Formula	Symmetry	Theory	min. optical phonon freq. (Γ point) [1/cm]	Wavenumber of the highest vibrational mode at the Brillouin zone center with TO–LO splitting [1/cm]	Average frequency ω_avg of the polar lattice vibrations [1/cm]
SbS2	C2/m	r²SCAN+rVV10	45	479	46